DFT results

[r2SCAN+rVV10] hexafluoroacetylacetone (enol) adsorbed on bare anatase TiO2(101), coverage 0.86 per nm², intact (remark: at best metastable, as a reacted form is lower in r2SCAN+rVV10): surface preparation energy (distortion to the adsorption geometry) = 1.74 eV, adsorbate preparation energy = 3.07 eV, interaction energy between the deformed adsorbate and the deformed surface = -6.01 eV, nonlocal vdW term of the adsorption energy = -0.66 eV
[r2SCAN+rVV10] AlCl₃ adsorbed on the hydroxylated (0001) surface of α-Al₂O₃ carrying 5.1 terminal and 5.1 bridging OH per nm², molecular adsorption, coverage 0.73 nm⁻² (remark: a bond of the surface opens): surface preparation energy (distortion to the adsorption geometry) = 4.41 eV, adsorbate preparation energy = 3.57 eV, interaction energy between the deformed adsorbate and the deformed surface = -10.63 eV, nonlocal vdW term of the adsorption energy = -0.62 eV, ΔZPVE upon adsorption = 0.06 eV, highest harmonic ν̃ of the adsorbate = 620 cm⁻¹
[r2SCAN+rVV10] ethanol on the clean Ir(111) surface, molecular adsorption, coverage 0.98 nm⁻²: surface preparation energy (distortion to the adsorption geometry) = 0.04 eV, adsorbate preparation energy = 0.04 eV, interaction energy between the deformed adsorbate and the deformed surface = -1.02 eV, nonlocal vdW term of the adsorption energy = -0.36 eV
[r2SCAN+rVV10] AlMe3 adsorbed on Si(100)-(2×1), with one NH2 and one H on each dimer, and every NH2 on the same side of the row, molecular adsorption, coverage 0.85 nm⁻²: surface preparation energy (distortion to the adsorption geometry) = 0.27 eV, adsorbate preparation energy = 0.32 eV, interaction energy between the deformed adsorbate and the deformed surface = -1.95 eV, nonlocal vdW term of the adsorption energy = -0.31 eV
[r2SCAN+rVV10] W(NtBu)2(NMe2)2 adsorbed on TiN(111), with a full layer of NH in the places of the next N, molecular adsorption, coverage 0.68 nm⁻² (remark: an idealized termination): surface preparation energy (distortion to the adsorption geometry) = 0.02 eV, adsorbate preparation energy = 0.02 eV, interaction energy between the deformed adsorbate and the deformed surface = -1.00 eV, nonlocal vdW term of the adsorption energy = -0.80 eV
[r2SCAN+rVV10] BuSH adsorbed on dried amorphous SiO2, with strained, exposed Si and 1.4 free OH per nm², molecular adsorption, coverage 0.69 nm⁻² (remark: one small patch, and a learned potential made the glass; the surface is metastable, as it has a lower form): surface preparation energy (distortion to the adsorption geometry) = 0.80 eV, adsorbate preparation energy = 0.04 eV, interaction energy between the deformed adsorbate and the deformed surface = -2.03 eV, nonlocal vdW term of the adsorption energy = -0.41 eV
[r2SCAN+rVV10] NH3 adsorbed on Ge(110), with one H on each top Ge atom, coverage 0.74 per nm², intact: surface preparation energy (distortion to the adsorption geometry) = 0.01 eV, adsorbate preparation energy = 0.00 eV, interaction energy between the deformed adsorbate and the deformed surface = -0.17 eV, nonlocal vdW term of the adsorption energy = -0.08 eV, ΔZPVE upon adsorption = 0.03 eV, highest harmonic ν̃ of the adsorbate = 3585 cm⁻¹
[r2SCAN+rVV10] trimethyl(pyrrolidino)silane adsorbed on bare Ru(0001), molecular adsorption, coverage 0.99 nm⁻²: surface preparation energy (distortion to the adsorption geometry) = 0.11 eV, adsorbate preparation energy = 0.39 eV, interaction energy between the deformed adsorbate and the deformed surface = -1.99 eV, nonlocal vdW term of the adsorption energy = -0.92 eV
[r2SCAN+rVV10] CF₃COOH adsorbate on the clean (111) surface of copper, molecular adsorption, coverage 1.14 nm⁻²: surface preparation energy (distortion to the adsorption geometry) = 0.05 eV, adsorbate preparation energy = 0.07 eV, interaction energy between the deformed adsorbate and the deformed surface = -0.71 eV, nonlocal vdW term of the adsorption energy = -0.26 eV
[r2SCAN+rVV10] SiH₃(NiPr₂) adsorbed on single-layer MoS₂ without a substrate, molecular adsorption, coverage 0.72 nm⁻²: surface preparation energy (distortion to the adsorption geometry) = 0.00 eV, adsorbate preparation energy = 0.01 eV, interaction energy between the deformed adsorbate and the deformed surface = -0.54 eV, nonlocal vdW term of the adsorption energy = -0.43 eV
[r2SCAN+rVV10] NH3 adsorbed on bare tetragonal W2N(001), of the β-Mo2N type, coverage 0.68 per nm², intact (remark: the surface is metastable, as it has a lower form): surface preparation energy (distortion to the adsorption geometry) = 0.10 eV, adsorbate preparation energy = 0.01 eV, interaction energy between the deformed adsorbate and the deformed surface = -1.67 eV, nonlocal vdW term of the adsorption energy = -0.19 eV, ΔZPVE upon adsorption = 0.11 eV, highest harmonic ν̃ of the adsorbate = 3533 cm⁻¹
[r2SCAN+rVV10] PH₃ adsorption complex on hydroxylated m-HfO₂(1̄11) (2.3 terminal OH/nm², 2.3 bridging OH/nm², 2.3 H₂O/nm²), molecular adsorption, coverage 0.76 nm⁻²: surface preparation energy (distortion to the adsorption geometry) = 0.11 eV, adsorbate preparation energy = 0.04 eV, interaction energy between the deformed adsorbate and the deformed surface = -0.82 eV, nonlocal vdW term of the adsorption energy = -0.22 eV, ΔZPVE upon adsorption = 0.08 eV, highest harmonic ν̃ of the adsorbate = 2464 cm⁻¹